Task: estimate the DFT-r2SCAN result for CoPd4Al5 (No. 123).
Answer: ΔEf -0.8 eV atom⁻¹

Task: estimate the r2SCAN+U result for NiTi2O5 (C2/c).
Answer: calculated aV (lowest direct gap) 1.28 eV, normalized volume derivative of the magnetic moment, (V/M)(dM/dV) 0.05 and bulk modulus of elasticity 192 GPa

Task: estimate the DFT-r2SCAN result for Ca3TaN3 (Cmcm).
Answer: ΔEf -1.3 eV atom⁻¹

Task: estimate the DFT-r2SCAN result for Sc5Pd4Al (No. 123).
Answer: ε2^inter(3 eV) 6.2 and ε2^inter(5 eV) 13

Task: estimate the r2SCAN+rVV10 result for Pb2SICl (No. 156).
Answer: hole effective mass mh* in the (001) plane 1.2 m_0 and m*h,∥c 1.3 m_0

Task: estimate the DFT-r2SCAN result for BaGa2Si2 (No. 63).
Answer: n(Ba 5p) per atom summed over filled states 5.9, occupied Ba 5p band center relative to the Fermi level -14.24 eV, n(Ga 4s) per atom summed over filled states 1.1, occupied Ga 4s band center relative to the Fermi level -7.04 eV, n(Ga 4p) per atom summed over filled states 2.3 and occupied Ga 4p band center relative to the Fermi level -3.66 eV

Task: estimate the DFT-r2SCAN result for KRuIrO6 (No. 149).
Answer: mean atoms-in-molecules (AIM) basin volume for K 20.7 Å^3, mean atoms-in-molecules (AIM) basin volume for Ru 10.0 Å^3, mean atoms-in-molecules (AIM) basin volume for Ir 11.1 Å^3 and mean atoms-in-molecules (AIM) basin volume for O 15.2 Å^3

Task: estimate the r2SCAN+rVV10 result for PbO (Cmce).
Answer: mean atoms-in-molecules (AIM) basin volume for Pb 23.9 Å^3 and mean atoms-in-molecules (AIM) basin volume for O 13.5 Å^3

Task: estimate the DFT-r2SCAN result for AgMgUS4 (No. 74).
Answer: magnitude of the U spin magnetic moment with spin-orbit coupling 1.11 μB

Q: What does r2SCAN+rVV10 give for RbNaLiBi (No. 160)?
A: The n(Rb 4p) per atom summed over filled states is 6.0, the normalized first moment of the occupied Rb 4p projected density of states about the VBM is -12.28 eV, the n(Bi 6s) per atom summed over filled states is 1.8, the normalized first moment of the occupied Bi 6s projected density of states about the VBM is -9.59 eV, the n(Bi 6p) per atom summed over filled states is 4.7 and the normalized first moment of the occupied Bi 6p projected density of states about the VBM is -0.98 eV.

Q: What does DFT-r2SCAN give for CaYNi2Ge4 (Amm2)?
A: The ħω_p (intraband, unscreened) is 4.77 eV, the smallest eigenvalue of the unscreened plasma frequency tensor is 3.57 eV, the lowest-energy plasmon is 15.91 eV, the absorptance averaged over the solar spectrum in the opaque limit is 46 %, the visible light transmission (VLT) through a 10 nm film is 33 % and the hyperbolic spectral bandwidth Δ(ħω) is 0.00 eV.

Q: What does DFT-r2SCAN give for ScZr2Ru2 (No. 63)?
A: The atomic volume is 18 Å3/atom.

Task: estimate the DFT-r2SCAN result for Ba2Pd6BiAs (R-3m).
Answer: L* 76, a* -2, b* 5 and metric chroma C*ab 5

Q: What does DFT-r2SCAN give for Pt4Cu3Zn (No. 139)?
A: The G-modulus is 68.7 GPa, the tensile modulus is 186 GPa, the lateral contraction ratio ν is 0.35, the calculated density is 15.8 g/cm³, the bulk modulus of elasticity is 209 GPa and the universal anisotropy index A^U is 1.3.

Q: What does r2SCAN+rVV10 give for Sr5Ge2P6 (Pbam)?
A: The ΔE(VB1–VB2) is 0.00 eV.

Q: What does DFT-r2SCAN give for V4Mo2In3C3 (No. 15)?
A: The mean atoms-in-molecules (AIM) basin volume for V is 10.0 Å^3, the mean atoms-in-molecules (AIM) basin volume for Mo is 14.7 Å^3, the mean atoms-in-molecules (AIM) basin volume for In is 21.2 Å^3 and the mean atoms-in-molecules (AIM) basin volume for C is 10.6 Å^3.